Relaxed structures from a DFT study of a (001) superlattice of anatase TiO2 and HfO2; 2 and 1 cation planes in turn, stress-free

They can include metastable forms, forms that only their symmetry keeps from distorting, and reference structures, such as a clean host or a free molecule. Many lattices were held, and may come from another functional. Learned potentials proposed many of the starting structures, and made any amorphous part.

A crystal, started in the anatase structure (4 Hf, 24 O and 8 Ti atoms), loosely relaxed in PBEsol with the lattice free:
36
Lattice="3.8515 3.8626 0.0051 3.8515 -3.8626 -0.0046 -1.9267 -1.9492 -14.7918" pbc="T T T"
Ti 1.875 -1.939 -14.712
Ti 5.727 -1.939 -14.712
O 1.938 -3.869 -14.37
O 1.938 -0.007 -14.366
O 1.938 -1.941 -12.77
O 1.938 1.922 -12.766
Ti 1.877 -3.872 -12.429
Ti 1.877 -0.01 -12.424
O 0.032 -0.013 -12.024
O 3.883 -0.013 -12.024
O 1.953 -3.868 -10.445
O 1.953 -0.005 -10.44
Hf 0.026 -0.01 -9.866
Hf 3.877 -0.01 -9.866
O 0.028 -1.94 -9.297
O 3.88 -1.94 -9.297
O 0.021 -0.002 -7.71
O 3.873 -0.002 -7.71
Ti 3.874 -2.055 -7.315
Ti 3.874 1.808 -7.31
O 1.948 -1.928 -6.977
O 1.948 1.935 -6.972
O 3.874 -1.934 -5.373
O 3.874 1.929 -5.368
Ti 1.948 -1.806 -5.034
Ti 5.799 -1.806 -5.034
O 1.946 0.003 -4.635
O 5.798 0.003 -4.635
O 1.954 -1.921 -3.052
O 1.954 1.942 -3.047
Hf 1.952 0.012 -2.479
Hf 5.803 0.012 -2.479
O 0.027 0.006 -1.904
O 3.879 0.006 -1.904
O 1.958 0.014 -0.321
O 5.809 0.014 -0.321

A crystal, started in the anatase structure (HfTi2O6), relaxed in PBEsol with the lattice free:
{"group": "C2/c", "cell": {"a": 5.461, "b": 5.46, "c": 15.004, "beta": 100.3}, "sites": [["Hf", "4e", 0, 0.3733, 0.75], ["O", "8f", 0.0737, 0.3742, 0.8961], ["O", "8f", 0.0984, 0.1249, 0.4457], ["O", "8f", 0.2313, 0.124, 0.7113], ["Ti", "8f", 0.1789, 0.1089, 0.577]]}

A crystal, started in the anatase structure (HfTi2O6), relaxed in r2SCAN+rVV10 with the lattice free:
{"group": "C2/c", "cell": {"a": 5.463, "b": 5.463, "c": 14.971, "beta": 100.26}, "sites": [["Hf", "4e", 0, 0.3723, 0.75], ["O", "8f", 0.0733, 0.3736, 0.8963], ["O", "8f", 0.0981, 0.1254, 0.4455], ["O", "8f", 0.2315, 0.123, 0.7118], ["Ti", "8f", 0.1788, 0.1089, 0.5772]]}

A crystal, started in the anatase structure (HfTi2O6), relaxed in LDA with the lattice free:
{"group": "C2/c", "cell": {"a": 5.41, "b": 5.41, "c": 14.914, "beta": 100.21}, "sites": [["Hf", "4e", 0, 0.3731, 0.75], ["O", "8f", 0.0733, 0.3733, 0.8962], ["O", "8f", 0.0985, 0.125, 0.4456], ["O", "8f", 0.2314, 0.1239, 0.711], ["Ti", "8f", 0.1758, 0.1117, 0.5771]]}
